Simulation summary

According to SCAN+rVV10, Ta4ScV7 (space group C2221) (middle pair) (remark: doubtful: it includes the strain energy of another functional's geometry) has a defect–defect interaction energy (negative if attractive) of -0.423 eV.
At the HSE06 hybrid DFT level, Ca substituting for Y in YP5 (space group P21/m) (1 in 6) shows a ΔE_sub of 1.89 eV.
According to HSE06 hybrid DFT, orthorhombic AsBa2Mg2OP (space group Cmcm) has a calculated band gap of 0.99 eV.
According to HSE06 hybrid DFT, a substitutional silver impurity at the palladium site (AgPd) (site 3 of 4) in rhombohedral Pd20Te7 (space group R-3) (1-in-20 replacement) has a ΔE_sub of 0.56 eV.
At the r2SCAN meta-GGA level, a neutral indium-on-lanthanum antisite defect (InLa) (14-fold site) in trigonal C2In3La9 (space group P-3m1) (28-site supercell) shows a density of electronic states g(E) within roughly 0.4 eV on either side of the Fermi level of 0.724 states/eV per atom.
According to HSE06 hybrid DFT, neutral interstitial oxygen (O_i) in rhombohedral Cd2S5Se2Zn5 (space group R3m) (42-site supercell) has a calculated largest energy gap near the Fermi level of 2.377 eV and a calculated energy gap between occupied and unoccupied states of 2.377 eV.
According to PET-MAD-S 1.6 (machine-learned potential), the (001) orthorhombic GeMgSr surface (space group Pnma) (film thickness 16.9 Å) has a surface energy γ of 0.79 J/m^2.
At the MACE-MPA-0 (machine-learned potential) level, monoclinic B8CrW5 (space group C2) shows an aggregate shear-wave velocity VS of 3.724 km/s and a Debye temperature (elastic) of 584.6 K.
At the DFT (PBEsol) level, the (110) tetragonal Fe4Hf3Zr surface (space group P4/mmm) (film thickness 6.6 Å) shows a spin polarization around the Fermi energy of -47.80 % and a max. atomic spin moment ms of 1.149 Bohr magnetons.
At the HSE06 hybrid DFT level, a substitutional manganese impurity at the iron site (MnFe) in tetragonal FeIr7 (space group I4/mmm) (1-in-4 replacement) (remark: doubtful: it includes the strain energy of another functional's geometry) shows a ΔE_sub of -0.12 eV.
At the r2SCAN meta-GGA level, the (010) surface of Mn2TiS4 (space group C2/m) (8.2 Å film) (remark: doubtful) shows a work function of 5.07 eV.
According to DFT (PBEsol), the (110) tetragonal Ag2PdY3 surface (space group P4/mmm) (film thickness 7.5 Å) has a density of electronic states g(E) within roughly 0.2 eV on either side of the Fermi level of 0.856 states/eV per atom.
At the DFT (PBEsol) level, a thin (110)-oriented layer of AgMg2Y (thickness t ≈ 7 Å) shows a work function of 3.62 eV.
At the OFR2 level, orthorhombic C2Cr3 (space group Cmcm) shows a density of electronic states g(E) within roughly 0.2 eV on either side of the Fermi level of 0.725 states/eV per atom.
At the DFT (PBEsol) level, a substitutional iron impurity at the cobalt site (FeCo) in rhombohedral CoCuF6 (space group R-3) (1-in-4 replacement) (remark: doubtful) shows a ΔE_sub of -1.96 eV.
At the PET-OMat-S (machine-learned potential) level, tetragonal As2PdZr (space group P4/nmm) shows a ΔEf of -0.73 eV per atom.
According to HSE06 hybrid DFT, tetragonal Sn2Ta5W (space group P-4m2) has a calculated band gap of 0.00 eV.
According to r2SCAN meta-GGA, a substitutional phosphorus impurity at the tellurium site (PTe) in rhombohedral AsSn2Te (space group R-3m) (1-in-7 replacement) has a ΔE_sub of 0.84 eV.
At the DFT (PBEsol) level, the (100) orthorhombic PtTa5 surface (space group Cmmm) (film thickness 10.0 Å) shows a density of electronic states g(E) within roughly 0.2 eV on either side of the Fermi level of 1.020 states/eV per atom.
According to TASK, the (100) tetragonal CuFePd2 surface (space group I4/mmm) (film thickness 5.8 Å) has a magnetization M of 1.05 μB per atom.
According to DFT (PBEsol), a substitutional phosphorus impurity at the nitrogen site (PN) (site 3 of 3) in tetragonal CN3Nb2Ti2 (space group P4mm) (1-in-12 replacement) has a ΔE_sub of 3.73 eV.
According to DFT (PBEsol), monoclinic Al10As5P3Sb2 (space group Pm) has a density of electronic states g(E) within roughly 0.4 eV on either side of the Fermi level of 0.313 states/eV per atom and an E_mix (ref. Al5As4Sb and Al5P4Sb, both R-3m) of 7.634 meV/atom.
According to mTASK, the (110) cubic AuCuHfIn surface (space group F-43m) (film thickness 9.2 Å) has a work function of 4.13 eV.
At the r²SCAN+D3(BJ) level, the (111) surface of IrPt3 (space group Pm-3m) (13.5 Å film) (remark: doubtful) shows a density of electronic states g(E) within roughly 0.2 eV on either side of the Fermi level of 1.594 states/eV per atom.
At the HSE06 hybrid DFT level, Mg5ZnS5Se (space group R3) shows an E_mix (ref. Zn6S5Se and Mg6S5Se, both R3) of 8.947 meV/atom.
At the mTASK level, a substitutional silicon impurity at the arsenic site (SiAs) (site 1 of 2) in monoclinic Al5As3Sb2 (space group Cm) (1-in-15 replacement) shows a calculated largest energy gap near the Fermi level of 1.733 eV and a calculated energy gap between occupied and unoccupied states of 0.000 eV.
According to HSE06 hybrid DFT, monoclinic FeNbTa4 (space group C2/m) has a density of electronic states g(E) within roughly 0.4 eV on either side of the Fermi level of 0.756 states/eV per atom, a spin polarization around the Fermi energy of -12.67 %, a max. atomic spin moment ms of 2.754 Bohr magnetons and an E_mix (ref. Ta5Fe and Nb5Fe, both C2/m) of -18.99 meV/atom.
At the MS-B86bl level, a substitutional erbium impurity at the barium site (ErBa) in cubic BaO3Sn (space group Pm-3m) (1-in-8 replacement) (remark: doubtful) shows a total spin moment per cell of 2.568 Bohr magnetons and a max. atomic spin moment ms of 2.563 Bohr magnetons.
At the RS-DDH level, a substitutional bismuth impurity at the zinc site (BiZn) in monoclinic N6Zn (space group C2) (1-in-6 replacement) shows a calculated energy gap between occupied and unoccupied states of 3.122 eV, a total spin moment per cell of 1 Bohr magnetons and a max. atomic spin moment ms of 0.234 Bohr magnetons.
According to HSE06 hybrid DFT, a neutral germanium-on-boron antisite defect (GeB) in monoclinic BBa2Ge2Ir2 (space group C2/m) (28-atom cell, chemical potentials of the pure elements) (remark: doubtful: it includes the strain energy of another functional's geometry) has a defect formation energy of 0.67 eV.
According to r2SCAN meta-GGA, a neutral molybdenum-on-tungsten antisite defect (MoW) in hexagonal MoSe8TaW2 (space group P-6m2) (36-site supercell) has a density of electronic states g(E) within roughly 0.4 eV on either side of the Fermi level of 0.206 states/eV per atom.
At the vdW-DF2 level, the (10-10) trigonal BiNa3 surface (space group P-3c1) (film thickness 13.5 Å) (remark: doubtful) shows a work function of 3.87 eV.